Computed values

Crystal	Symmetry	Case	Theory	Remark	Result
CsO3Cl (11-20)	R3m	12.7 Å film	PBEsol	-	electron affinity 1.2 eV
LaNiCu2 (110)	P-1	12.1 Å film	HSEsol	-	work function 3.0 eV
Ti6Ga2C (111)	Fm-3m	18.7 Å film	r2SCAN	-	density of states within about 0.2 eV of the Fermi level 0.829 states/eV per atom; spin polarisation near the Fermi level -28.86 %; largest spin moment on one atom 0.860 μB
Cd2OS (110)	Cmc2_1	7.0 Å film	HSE06	doubtful: the cells may differ in a second way, such as a distortion that only some of them made, so their differences needn't come from the stated change	electron affinity 4.3 eV
V5GaAl2 (100)	I4/mmm	9.1 Å film	r2SCAN	-	surface energy 2.1 J/m2
CuBi3O6	P2/m	(110) surface, 9.5 Å film	HSE06	-	calculated band gap 1.3 eV
Ba2MgAg3Sn4	P-4m2	N(i)^0 center, 30-atom cell	HSEsol	-	density of states within about 0.4 eV of the Fermi level 0.364 states/eV per atom
NiHfAs2	-	(001)-oriented film, about 13 Å thick (on the ordered crystal's own axes), with P for the outermost As	PBEsol	-	density of states within about 0.2 eV of the Fermi level 0.519 states/eV per atom
Ti5V8	R-3m	Va(V)^0 center (12-fold site), 52-atom cell	r2SCAN	-	mean outward shift of the defect site's first shell of neighbours -0.102 Å; largest shift of a host atom 0.617 Å
Nb6WCN6	Cm	P substituting for N (site 3 of 6), 1 in 12	HSE06	-	density of states within about 0.4 eV of the Fermi level 0.070 states/eV per atom
ScHfIrCu	F-43m	(110) surface, 6.8 Å film	r2SCAN+D3(BJ)	-	work function 3.9 eV
MoRh4	I4/m	(110) surface, 8.5 Å film	r2SCAN	-	surface energy 2.7 J/m2
Y2Sb	I4/mmm	Si(Sb) center, 1 in 10	r2SCAN	-	substitution energy 1.0 eV
ScHf5C6	C2/m	(010) surface, 9.8 Å film	EV93	-	density of states within about 0.2 eV of the Fermi level 0.381 states/eV per atom
Ti3TaRu3Co	P4mm	Va(Ti)^0 center (site 1 of 3), 32-atom cell, from the pure elements	SevenNet-l3i5 (machine-learned potential)	-	defect formation energy 2.6 eV
RhPt2Zn (100)	I4/mmm	7.7 Å film	HSE06	-	net moment 0.3 μB/atom
Sc4Pd2Al (0001)	R-3m	14.7 Å film	WC	-	density of states within about 0.2 eV of the Fermi level 0.717 states/eV per atom
Ti8CoNi3	C2/m	-	MACE-MPA-0 (machine-learned potential)	-	volume 15 Å³/atom
K2TeSe3 (001)	P2_1/c	18.8 Å film	PBEsol	-	ionization energy 5.3 eV
cubic Laves phase TiCr2	-	Ir(Cr) center, 1 in 16	LDA	-	density of states within about 0.4 eV of the Fermi level 0.750 states/eV per atom
Hf4TaSSe9	P1	Va(Se)^0 center (site 2 of 9), 30-atom cell, from the pure elements	r2SCAN+D3(BJ)	-	defect formation energy 3.7 eV
InGaAl2P4	Pmm2	neutral In-on-Ga antisite, 64-atom cell	r2SCAN	-	mean outward shift of the defect site's first shell of neighbours 0.142 Å; largest shift of a host atom 0.146 Å
Ge4Si11C	Cm	H(i)^0 center, 32-atom cell	PBEsol	-	density of states within about 0.4 eV of the Fermi level 0.095 states/eV per atom
CsLiCl2	P4/nmm	-	r2SCAN	-	volume 29 Å³/atom
Li2O	Fm-3m	P substituting for O, 1 in 16	MACE-MPA-0 (machine-learned potential)	-	substitution energy 6.7 eV
LaPdGeP	P4/nmm	-	PET-OMat-S (machine-learned potential)	-	lowest optical phonon at the zone centre (negative if imaginary) 61.94 cm⁻¹
β-CuCNS	P6_3mc	Rh(Cu) center, 1 in 8	HSE06	doubtful: it includes the strain energy of another functional's geometry	substitution energy 2.3 eV
TiPSe	-	(001)-oriented film, about 12 Å thick (on the ordered crystal's own axes)	r2SCAN	-	density of states within about 0.2 eV of the Fermi level 0.348 states/eV per atom
TaMoRuCoRh4	Amm2	-	HSE06	-	energy of formation -0.3 eV/atom
CoAl2TeO8 (010)	Cmmm	9.5 Å film	HSE12s	-	calculated band gap 0.9 eV
BaTa2O6	C2/m	Mo(Ta) center, 1 in 12	r2SCAN	-	net spin moment of the cell 1 μB
Hf3TiC4	C2/m	Ta(Ti) center, 1 in 6	r2SCAN	-	substitution energy -0.1 eV